Computed values

According to DFT-PBEsol, a Ni2AuIn2(11-20) slab (space group P3m1) (8.6 Å thick layer) has a work function φ of 4.52 eV.

According to DFT-PBE, the (110) surface of MoNi4 (space group I4/m) (4.1 Å film) has a work function φ of 4.62 eV.

According to DFT-PBEsol, the (100) surface of Ti2SiGe (space group C2/m) (6.5 Å film) has a work function φ of 3.71 eV.

When CoSi (P213) is measured, the work function is 4.87 eV (polycrystal). According to DFT-PBE, a B2 CoSi(110) slab (7.9 Å thick layer) has a work function φ of 4.84 eV.

According to PBE+D3(BJ), a sheet of WMoTe4 (space group Pmn21) (3 layers) has a work function φ of 4.40 eV.

According to DFT (LDA), a MoCo2B4(001) slab (space group Immm) (12.3 Å thick layer) has a work function φ of 5.39 eV.

At the DFT-PBE level, a Ni3Te2(010) slab (space group P2_1/m) (7.5 Å thick layer) shows a work function φ of 4.47 eV.

According to DFT-PBE, the (001) surface of TiMo2Si6 (space group C222) (19.5 Å film) has a work function φ of 4.30 eV.

According to DFT-PBE, the (10-10) surface of TiAl (space group P-3m1) (5.1 Å film) has a work function φ of 4.17 eV.

Experiment gives NbC (Fm-3m) a work function of 4.02 eV (298 K). According to DFT (LDA), the (110) surface of rock-salt NbC (space group Fm-3m) (14.3 Å film) has a work function φ of 4.22 eV.

According to DFT-r2SCAN, a PdNiGeSi(100) slab (space group Pmn2_1) (10.0 Å thick layer) has a work function φ of 4.68 eV.

In experiments on WSi2 (I4/mmm), the work function is 4.62 eV. According to PW91, a tetragonal WSi2(001) slab (11.7 Å thick layer) has a work function φ of 4.51 eV.

According to DFT-r2SCAN, a MoGeSi(010) slab (space group Fdd2) (6.6 Å thick layer) has a work function φ of 4.26 eV.

At the DFT-PBE level, a NbTaC(11-20) slab (space group P3m1) (4.7 Å thick layer) shows a work function φ of 3.52 eV.

At the optB88-vdW level, a ScAuGe(110) slab (space group F-43m) (6.7 Å thick layer) shows a work function φ of 4.32 eV.

At the DFT-PBEsol level, the (100) surface of PtNiGeSi (space group Pmn21) (3.5 Å film) shows a work function φ of 4.87 eV.